At the DFT-HSE06 level, orthorhombic Cu₂MnNi₂Pd₄ (space group Imm2) (remark: doubtful: it includes the strain energy of another functional's geometry) shows a formation energy referenced to the I4/mmm phases of MnPd₄Cu₄ and MnPd₄Ni₄ of 0.355 meV per atom.